First-principles data

With PET-OMat-S (machine-learned potential), we obtain for gold copper antimonide (Au$_2$CuSb$_4$) (R$\bar{3}$m) an elastic tensor component C$_{11}$ of 74.82 GPa, an elastic tensor component C$_{12}$ of 50.33 GPa, an elastic tensor component C$_{13}$ of 50.31 GPa, an elastic tensor component C$_{33}$ of 60.32 GPa and an elastic tensor component C$_{44}$ of -174.3 GPa. With SevenNet-l3i5 (machine-learned potential), we obtain for the Ni-Pd-In compound NiPd$_2$In$_3$ (P3m1) an elastic tensor component C$_{11}$ of 59.58 GPa, an elastic tensor component C$_{12}$ of 57.77 GPa, an elastic tensor component C$_{13}$ of 73.34 GPa, an elastic tensor component C$_{33}$ of 113.9 GPa and an elastic tensor component C$_{44}$ of -11.36 GPa. With PET-MAD-S 1.6 (machine-learned potential), we obtain for mercury tin sulfide (Hg$_3$SnS$_4$) (Pm$\bar{3}$m) (at the lattice parameters of Pb$_3$SnS$_4$) an elastic tensor component C$_{11}$ of 16.32 GPa, an elastic tensor component C$_{12}$ of 30.48 GPa and an elastic tensor component C$_{44}$ of 26.29 GPa. Calculations on lanthanum diphosphide (Fm$\bar{3}$m) with HSEsol (remark: doubtful: the cell is unstable against strain in DFT) yield an elastic tensor component C$_{11}$ of -40.23 GPa, an elastic tensor component C$_{12}$ of 112.1 GPa and an elastic tensor component C$_{44}$ of 24.03 GPa. Calculations on the Mg-Mn-Cu-Pt compound MgMnCuPt (F$\bar{4}$3m) with MACE-MPA-0 (machine-learned potential) (remark: not the ground state) yield an elastic tensor component C$_{11}$ of 113.9 GPa, an elastic tensor component C$_{12}$ of 118.3 GPa and an elastic tensor component C$_{44}$ of 82.67 GPa. Calculations on the Sm-Ag-Au-Ga compound SmAgAuGa$_2$ (P4/nmm) with SevenNet-0 (machine-learned potential) yield an elastic tensor component C$_{11}$ of 84.61 GPa, an elastic tensor component C$_{12}$ of 71.08 GPa, an elastic tensor component C$_{13}$ of 81.11 GPa, an elastic tensor component C$_{33}$ of 106.8 GPa and an elastic tensor component C$_{44}$ of -4.26 GPa. With SevenNet-l3i5 (machine-learned potential), we obtain for LuAgOSe (P4/nmm) an elastic tensor component C$_{11}$ of 76.95 GPa, an elastic tensor component C$_{12}$ of 135.4 GPa, an elastic tensor component C$_{13}$ of 50.60 GPa, an elastic tensor component C$_{33}$ of 106.6 GPa and an elastic tensor component C$_{44}$ of 12.99 GPa. With SevenNet-l3i5 (machine-learned potential), we obtain for Ni5FeCo4 (P4/mmm) (remark: doubtful: the cell is unstable against strain in DFT) an elastic tensor component C$_{11}$ of 136.7 GPa, an elastic tensor component C$_{12}$ of 237.2 GPa, an elastic tensor component C$_{13}$ of 183.5 GPa, an elastic tensor component C$_{33}$ of 357.4 GPa and an elastic tensor component C$_{44}$ of 140.5 GPa. With PET-MAD-S 1.6 (machine-learned potential), we obtain for Li3BiSe4 (I4/mmm) an elastic tensor component C$_{11}$ of 92.81 GPa, an elastic tensor component C$_{12}$ of 19.94 GPa, an elastic tensor component C$_{13}$ of 21.20 GPa, an elastic tensor component C$_{33}$ of 62.69 GPa and an elastic tensor component C$_{44}$ of 9.22 GPa. With MACE-MPA-0+D3(BJ) (machine-learned potential), we obtain for LaAgSeTe (R$\bar{3}$m) an elastic tensor component C$_{11}$ of 69.84 GPa, an elastic tensor component C$_{12}$ of 49.70 GPa, an elastic tensor component C$_{13}$ of 35.62 GPa, an elastic tensor component C$_{33}$ of 60.53 GPa and an elastic tensor component C$_{44}$ of -96.47 GPa. Calculations on MnAlBSnO$_6$ (R3) with PET-OMat-S (machine-learned potential) yield an elastic tensor component C$_{11}$ of 212.1 GPa, an elastic tensor component C$_{12}$ of 109.5 GPa, an elastic tensor component C$_{13}$ of 34.04 GPa, an elastic tensor component C$_{33}$ of 187.9 GPa and an elastic tensor component C$_{44}$ of -8.97 GPa. Calculations on CoNiAs (P4/nmm) with MACE-MPA-0 (machine-learned potential) (remark: doubtful: the cell is unstable against strain in DFT) yield an elastic tensor component C$_{11}$ of 231.8 GPa, an elastic tensor component C$_{12}$ of 122.9 GPa, an elastic tensor component C$_{13}$ of 156.8 GPa, an elastic tensor component C$_{33}$ of 340.7 GPa and an elastic tensor component C$_{44}$ of -59.07 GPa. Calculations on Sn5C4O (R-3m) with SevenNet-l3i5 (machine-learned potential) yield an elastic tensor component C$_{11}$ of 205.7 GPa, an elastic tensor component C$_{12}$ of 117.3 GPa, an elastic tensor component C$_{13}$ of 94.78 GPa, an elastic tensor component C$_{33}$ of 243.6 GPa and an elastic tensor component C$_{44}$ of -409.3 GPa. Calculations on the Ti-Au-Ga compound TiAu$_2$Ga (P4/mmm) with SevenNet-l3i5 (machine-learned potential) (remark: doubtful: it relaxed to a cell whose proportions differ from the given one's by over 8%) yield an elastic tensor component C$_{11}$ of 106.2 GPa, an elastic tensor component C$_{12}$ of 99.69 GPa, an elastic tensor component C$_{13}$ of 70.61 GPa, an elastic tensor component C$_{33}$ of 76.17 GPa and an elastic tensor component C$_{44}$ of -9.84 GPa. With PET-OMAD-S (machine-learned potential), we obtain for zinc indium arsenide (Zn$_2$InAs$_2$) (I4/mmm) an elastic tensor component C$_{11}$ of 78.30 GPa, an elastic tensor component C$_{12}$ of 42.58 GPa, an elastic tensor component C$_{13}$ of 40.17 GPa, an elastic tensor component C$_{33}$ of 64.93 GPa and an elastic tensor component C$_{44}$ of -1.65 GPa. Calculations on ZnPd2In (Fm-3m) with PET-OMat-S (machine-learned potential) yield an elastic tensor component C$_{11}$ of 121.2 GPa, an elastic tensor component C$_{12}$ of 124.4 GPa and an elastic tensor component C$_{44}$ of 44.19 GPa. Calculations on zirconium indium germanide (Zr$_2$InGe) (P4/mmm) with PET-OMat-S (machine-learned potential) yield an elastic tensor component C$_{11}$ of 163.9 GPa, an elastic tensor component C$_{12}$ of 63.18 GPa, an elastic tensor component C$_{13}$ of 75.94 GPa, an elastic tensor component C$_{33}$ of 151.6 GPa and an elastic tensor component C$_{44}$ of 49.06 GPa. With DFT-PBEsol, we obtain for Ba2BiSbO6 (R-3) (remark: doubtful: the cell is unstable against strain in DFT) an elastic tensor component C$_{11}$ of -26.62 GPa, an elastic tensor component C$_{12}$ of 337.1 GPa, an elastic tensor component C$_{13}$ of 91.66 GPa, an elastic tensor component C$_{33}$ of 186.1 GPa and an elastic tensor component C$_{44}$ of -217.3 GPa. With MACE-MPA-0 (machine-learned potential), we obtain for GdOH (R-3m) (on the lattice of AcOH) an elastic tensor component C$_{11}$ of 31.04 GPa, an elastic tensor component C$_{12}$ of -0.53 GPa, an elastic tensor component C$_{13}$ of -14.13 GPa, an elastic tensor component C$_{33}$ of -34.12 GPa and an elastic tensor component C$_{44}$ of 17.34 GPa. With PET-MAD-S 1.6 (machine-learned potential), we obtain for gold gallium antimonide (AuGa$_4$Sb) (R$\bar{3}$m) an elastic tensor component C$_{11}$ of 73.18 GPa, an elastic tensor component C$_{12}$ of 43.04 GPa, an elastic tensor component C$_{13}$ of 54.87 GPa, an elastic tensor component C$_{33}$ of 118.5 GPa and an elastic tensor component C$_{44}$ of -5.60 GPa. With MACE-MPA-0 (machine-learned potential), we obtain for rubidium potassium copper phosphide (Rb$_2$KCu$_3$P$_2$) (R$\bar{3}$m) an elastic tensor component C$_{11}$ of 31.95 GPa, an elastic tensor component C$_{12}$ of 9.93 GPa, an elastic tensor component C$_{13}$ of 20.51 GPa, an elastic tensor component C$_{33}$ of 46.88 GPa and an elastic tensor component C$_{44}$ of 7.75 GPa. Calculations on the W-Rh-Co-Cu compound WRhCoCu (F$\bar{4}$3m) (at the lattice parameters of NbRhCoCu) with MACE-MPA-0 (machine-learned potential) yield an elastic tensor component C$_{11}$ of 178.9 GPa, an elastic tensor component C$_{12}$ of 218.2 GPa and an elastic tensor component C$_{44}$ of 110.2 GPa. With DFT-PBEsol, we obtain for Lu$_2$PBi (P4/nmm) (remark: doubtful: the cell is unstable against strain in DFT) an elastic tensor component C$_{11}$ of -140.2 GPa, an elastic tensor component C$_{12}$ of 254.8 GPa, an elastic tensor component C$_{13}$ of 33.56 GPa, an elastic tensor component C$_{33}$ of 87.30 GPa and an elastic tensor component C$_{44}$ of 4.67 GPa. Calculations on titanium zinc carbide (Ti$_8$ZnC$_4$) (I4/m) with PET-OMAD-S (machine-learned potential) yield an elastic tensor component C$_{11}$ of 80.05 GPa, an elastic tensor component C$_{12}$ of 226.2 GPa, an elastic tensor component C$_{13}$ of 71.03 GPa, an elastic tensor component C$_{33}$ of 318.4 GPa and an elastic tensor component C$_{44}$ of 91.50 GPa. Calculations on tin selenide (Sn$_5$Se$_4$) (I4/m) with SevenNet-0 (machine-learned potential) yield an elastic tensor component C$_{11}$ of -27.91 GPa, an elastic tensor component C$_{12}$ of 58.82 GPa, an elastic tensor component C$_{13}$ of 19.47 GPa, an elastic tensor component C$_{33}$ of 36.70 GPa and an elastic tensor component C$_{44}$ of 7.26 GPa. With PET-OMat-S (machine-learned potential), we obtain for the Fe-Rh-Pd-Ga compound FeRhPdGa (F$\bar{4}$3m) (remark: doubtful: the cell is unstable against strain in DFT) an elastic tensor component C$_{11}$ of 139.8 GPa, an elastic tensor component C$_{12}$ of 181.2 GPa and an elastic tensor component C$_{44}$ of 80.46 GPa. Calculations on Ti4MoGa (P4/mcc) with MACE-MPA-0 (machine-learned potential) yield an elastic tensor component C$_{11}$ of 97.16 GPa, an elastic tensor component C$_{12}$ of 120.8 GPa, an elastic tensor component C$_{13}$ of 88.72 GPa, an elastic tensor component C$_{33}$ of 140.3 GPa and an elastic tensor component C$_{44}$ of 15.02 GPa. Calculations on the Ti-Mo compound Ti$_4$Mo$_3$ (I4/mmm) with PET-OMat-S (machine-learned potential) yield an elastic tensor component C$_{11}$ of 234.8 GPa, an elastic tensor component C$_{12}$ of 103.4 GPa, an elastic tensor component C$_{13}$ of 104.4 GPa, an elastic tensor component C$_{33}$ of 170.9 GPa and an elastic tensor component C$_{44}$ of -53.48 GPa. With SevenNet-0 (machine-learned potential), we obtain for strontium titanium zirconium oxide (SrTi$_2$ZrO$_6$) (P4/mmm) an elastic tensor component C$_{11}$ of 284.4 GPa, an elastic tensor component C$_{12}$ of 118.1 GPa, an elastic tensor component C$_{13}$ of 111.7 GPa, an elastic tensor component C$_{33}$ of 330.7 GPa and an elastic tensor component C$_{44}$ of -286.7 GPa. Calculations on hafnium titanium germanide (HfTiGe) (P4/nmm) with PET-MAD-S 1.6 (machine-learned potential) yield an elastic tensor component C$_{11}$ of 120.6 GPa, an elastic tensor component C$_{12}$ of 121.5 GPa, an elastic tensor component C$_{13}$ of 77.54 GPa, an elastic tensor component C$_{33}$ of 225.6 GPa and an elastic tensor component C$_{44}$ of 62.86 GPa. With DFT-PBEsol, we obtain for MgLa2SiO6 (R-3) an elastic tensor component C$_{11}$ of 264.1 GPa, an elastic tensor component C$_{13}$ of 100.3 GPa, an elastic tensor component C$_{33}$ of 352.0 GPa, an elastic tensor component C$_{44}$ of 90.19 GPa and a harmonic average of the effective mass of holes over crystal directions of 1.757 m_e. With vdW-DF3-opt1, we obtain for zirconium platinum boride (Zr$_2$Pt$_6$B) (Fm$\bar{3}$m) (remark: doubtful: the cell is unstable against strain in DFT) an elastic tensor component C$_{11}$ of 269.0 GPa, an elastic tensor component C$_{12}$ of 209.1 GPa and an elastic tensor component C$_{44}$ of -229.5 GPa.